* Al,P co-doped antipolar orthorhombic Pbca Hf0.5Zr0.5O2 with 6.25% Al and 6.25% P on the cation sites, fully relaxed Hf14Zr14Al2P2O64 supercell, one special quasi-random structure: r²SCAN+rVV10 volume per cation site 32.91 Å3
* Pca2_1 HfO2:(Y,Gd) with 6.25% Y and 6.25% Gd on the cation sublattice and 3.12% charge-compensating V_O on the O sublattice, stress-free, one SQS (Hf28Y2Gd2O62), homogeneous switching, polar layers become spacers and spacers become polar: r²SCAN+rVV10 (remark: 4f levels left out) V/N_cation at the transition state 33.91 Å3, calculated electronic band gap (at the transition state) 4.44 eV
* polar orthorhombic (Pca21) Hf0.5Zr0.5O2 with Sc on 6.25% of the cation sites and W on 3.12% of the cation sites, zero stress, one Zr15Hf14Sc2WO64 SQS supercell, coherent switching, oxygen moving across the cation planes, Pbcm pathway: r²SCAN+rVV10 V/N_cation at the transition state 32.55 Å3, calculated electronic band gap (at the transition state) 2.90 eV
* HfO2 (polar orthorhombic, No. 29) doped with Y on 6.25% of cation sites and H on 3.12% of anion sites, zero external stress, single Hf30Y2O62H2 SQS cell, concerted ferroelectric switching via tetragonal geometry: r²SCAN+rVV10 V/N_cation at the transition state 33.37 Å3, calculated electronic band gap (at the transition state) 5.01 eV
* Dy-substituted wurtzite AlN (25% cation-site substitution), unstressed, one Al36Dy12N48 SQS, uniform polarity inversion across the flat-layer hexagonal state: r²SCAN+rVV10 (remark: 4f levels left out) V/N_cation at the transition state 23.18 Å3, (c/a)_TS 1.301, calculated electronic band gap (at the transition state) 1.89 eV
* polar orthorhombic (Pca21) HfO2 with Al on 6.25% of the cation sites and Ta on 6.25% of the cation sites, (001) film, -2% biaxial strain, Hf28Al2Ta2O64 SQS cell, homogeneous polarization switching with polar and spacer layers interchanged: r²SCAN+rVV10 V/N_cation at the transition state 31.80 Å3, calculated electronic band gap (at the transition state) 4.27 eV
* Na-doped wurtzite Zn0.67Mg0.33O with 8.33% cation substitution and compensating O vacancies on 4.17% of O sites, unstressed, one Zn28Mg16Na4O46 SQS, uniform polarity inversion across the flat-layer hexagonal state: r²SCAN+rVV10 V/N_cation at the transition state 23.21 Å3, (c/a)_TS 1.354, calculated electronic band gap (at the transition state) 1.54 eV
* ZrO2:Ga (Pca2₁, 6.25% cation-site substitution, 1.56% of O sites vacant for charge balance), (001) film, εxx = εyy = -3%, single SQS cell (Zr30Ga2O63), lowest unconstrained switching pathway found, 32 f.u. switched: r²SCAN+rVV10 V/N_cation at the transition state 32.38 Å3, calculated electronic band gap (at the transition state) 3.98 eV
* Y-doped layered hexagonal Al0.67Sc0.33N (16.7% of cation sites, layers held flat), lattice-matched in plane to wurtzite (0001), biaxially strained by 0%, one SQS supercell (Al24Sc16Y8N48): r²SCAN+rVV10 volume per cation site 23.28 Å3, c/a ratio 1.363, average in-plane stress (positive = tensile, negative = compressive) -16.1 GPa
* B3-type Zn0.67Mg0.33O:Zr with cation-site occupancies of 4.17% Zr and 4.17% compensating vacancies, fully relaxed Zn28Mg16Zr2O48 supercell, one special quasi-random structure: r²SCAN+rVV10 volume per cation site 23.43 Å3
* HfO2:Sc (Pca2₁, 6.25% cation-site substitution, 1.56% of O sites vacant for charge balance), (111) epitaxial film, biaxial strain of 0%, alloy modelled by one Hf30Sc2O63 SQS, spatially uniform switching via a tetragonal structure: r²SCAN+rVV10 V/N_cation at the transition state 33.07 Å3, calculated electronic band gap (at the transition state) 4.52 eV
* polar orthorhombic (Pca21) HfO2 with La on 6.25% of the cation sites and V on 6.25% of the cation sites, zero stress, one Hf28La2V2O64 SQS supercell, coherent switching, oxygen moving across the cation planes, Pbcm pathway: r²SCAN+rVV10 V/N_cation at the transition state 32.86 Å3, calculated electronic band gap (at the transition state) 1.95 eV
* La,Nb co-doped antipolar orthorhombic Pbca HfO2 with 6.25% La and 6.25% Nb on the cation sites, epitaxially strained to the (001) plane of the polar phase at -2% biaxial strain, in its own lowest-energy orientation, single Hf28La2Nb2O64 SQS: r²SCAN+rVV10 volume per cation site 33.50 Å3, average in-plane stress (positive = tensile, negative = compressive) 0.0 GPa
* layered hexagonal (held flat) AlN with Y on 16.7% of the cation sites, with the dopants filling whole columns along c, stress-free, Al40Y8N48 cell: r²SCAN+rVV10 volume per cation site 21.96 Å3, c/a ratio 1.316
* polar orthorhombic (Pca21) HfO2 with Si on 6.25% of the cation sites and Ti on 6.25% of the cation sites, stress-free, one quasi-random Hf28Si2Ti2O64 cell, uniform polarization reversal with oxygen crossing the cation planes, through Pbcm: r²SCAN+rVV10 (remark: the polar phase is strongly distorted) V/N_cation at the transition state 32.18 Å3, calculated electronic band gap (at the transition state) 3.56 eV
* polar orthorhombic (Pca21) HfO2 with Eu on 12.5% of the cation sites and compensating vacancies on 3.12% of the O sites, stress-free, one quasi-random Hf28Eu4O62 cell, lowest unconstrained path found for polarization reversal in 32 formula units: r²SCAN+rVV10 (remark: 4f levels left out) V/N_cation at the transition state 34.28 Å3, calculated electronic band gap (at the transition state) 4.27 eV
* HfO2:In (Pca2₁, 6.25% cation-site substitution, 1.56% of O sites vacant for charge balance), epitaxially strained to the (001) plane of the polar phase at +2% biaxial strain, in its own lowest-energy orientation, single Hf30In2O63 SQS: r²SCAN+rVV10 volume per cation site 34.00 Å3, average in-plane stress (positive = tensile, negative = compressive) 6.1 GPa
* non-polar orthorhombic (Pbcn) HfO2 with N on 1.56% of the anion sites and F on 1.56% of the anion sites, Hf32O62NF supercell, zero stress: r²SCAN+rVV10 volume per cation site 36.50 Å3
* Sr,Ta co-doped antipolar orthorhombic Pbca ZrO2 with 3.12% Sr and 6.25% Ta on the cation sites, fully relaxed Zr29Ta2SrO64 supercell, one special quasi-random structure: r²SCAN+rVV10 volume per cation site 33.75 Å3
* Ga-La co-doped wurtzite AlN with 16.7% Ga and 16.7% La on the cation sites, unstressed, one Al32Ga8La8N48 SQS, uniform polarity inversion across the flat-layer hexagonal state: r²SCAN+rVV10 V/N_cation at the transition state 23.45 Å3, (c/a)_TS 1.319, calculated electronic band gap (at the transition state) 2.03 eV
* HfO2:La (Pca2₁, 6.25% cation-site substitution, 1.56% of O sites vacant for charge balance), (001) film, εxx = εyy = -2%, single SQS cell (Hf30La2O63), lowest unconstrained switching pathway found, 32 f.u. switched: r²SCAN+rVV10 V/N_cation at the transition state 33.03 Å3, calculated electronic band gap (at the transition state) 4.07 eV
* polar Pca2₁ phase of Hf0.75Zr0.25O2 with 6.25 cat.% Ge, 0 GPa, one Hf23Zr7Ge2O64 quasirandom supercell, lowest of the unconstrained ferroelectric switching paths found, 32 formula units: r²SCAN+rVV10 V/N_cation at the transition state 33.42 Å3, calculated electronic band gap (at the transition state) 4.66 eV
* Hf0.5Zr0.5O2 (polar orthorhombic, No. 29) doped with La on 6.25% of cation sites and Cl on 3.12% of anion sites, fully relaxed Hf15Zr15La2O62Cl2 supercell, one special quasi-random structure: r²SCAN+rVV10 volume per cation site 34.74 Å3, ⟨δ_polar⟩ of the anions from fluorite sites 0.315 angstrom
* Hf,C-codoped wurtzite Al0.67Sc0.33N with 4.17% of the cation sites occupied by Hf and 4.17% of the anion sites by C, unstressed, one Al30Sc16Hf2C2N46 SQS, uniform polarity inversion across the flat-layer hexagonal state: r²SCAN+rVV10 V/N_cation at the transition state 22.38 Å3, (c/a)_TS 1.274, calculated electronic band gap (at the transition state) 1.21 eV
* polar orthorhombic (Pca21) HfO2 with Y on 6.25% of the cation sites and V on 6.25% of the cation sites, stress-free, one quasi-random Hf28Y2V2O64 cell, lowest unconstrained path found for polarization reversal in 32 formula units: r²SCAN+rVV10 (remark: the saddle is unconfirmed) V/N_cation at the transition state 33.63 Å3, calculated electronic band gap (at the transition state) 2.37 eV
* polar orthorhombic (Pca21) HfO2 with Sr on 6.25% of the cation sites and compensating vacancies on 3.12% of the O sites, (001) film at 0% biaxial strain, one quasi-random Hf30Sr2O62 cell, uniform polarization reversal with oxygen crossing the cation planes, through Pbcm: r²SCAN+rVV10 V/N_cation at the transition state 33.11 Å3, calculated electronic band gap (at the transition state) 3.95 eV
* wurtzite Zn0.67Mg0.33O with Be on 4.17% of the cation sites, stress-free, one quasi-random Zn30Mg16Be2O48 cell: r²SCAN+rVV10 volume per cation site 22.93 Å3, c/a ratio 1.593, mean wurtzite internal parameter u 0.3831
* polar Pca2₁ phase of Hf0.5Zr0.5O2 with 12.5 cat.% Ce, (111) film, -2% biaxial strain, Hf14Zr14Ce4O64 SQS cell, homogeneous polarization switching with polar and spacer layers interchanged: r²SCAN+rVV10 V/N_cation at the transition state 34.20 Å3, calculated electronic band gap (at the transition state) 2.53 eV
* antipolar orthorhombic (Pbca) Hf0.5Zr0.5O2 with Al on 6.25% of the cation sites and F on 3.12% of the anion sites, stress-free, one quasi-random Hf15Zr15Al2O62F2 cell: r²SCAN+rVV10 volume per cation site 32.92 Å3
* antipolar orthorhombic (Pbca) HfO2 doped with 18.8 cat.% Eu, charge-compensated by oxygen vacancies on 4.69% of the O sites, fully relaxed Hf26Eu6O61 supercell, one special quasi-random structure: r²SCAN+rVV10 (remark: a more distorted form of the stress-free antipolar phase is lower) volume per cation site 34.36 Å3
* antipolar orthorhombic (Pbca) Hf0.5Zr0.5O2 doped with 3.12 cat.% Ba, charge-compensated by oxygen vacancies on 1.56% of the O sites, epitaxially strained to the (111) plane of the polar phase at +1% biaxial strain, in its own lowest-energy orientation, single Zr16Hf15BaO63 SQS: r²SCAN+rVV10 volume per cation site 34.21 Å3, average in-plane stress (positive = tensile, negative = compressive) 4.6 GPa
* polar orthorhombic (Pca21) HfO2 with Gd on 6.25% of the cation sites and compensating vacancies on 1.56% of the O sites, clamped to the polar phase's (001) plane at +3% biaxial strain, in its own lowest orientation, one quasi-random Hf30Gd2O63 cell: r²SCAN+rVV10 volume per cation site 34.73 Å3, average in-plane stress (positive = tensile, negative = compressive) 8.2 GPa